{"formula": "FePtCuNi2", "sg": "Pm, no. 6", "case": "ordered, space group Pm, 43% unlike pairs", "xc": "r²SCAN", "remark": "doubtful: it includes the strain energy of another functional's geometry", "E_rel (reference: Pm ordering, 47% unlike pairs) [meV atom⁻¹]": -4.392}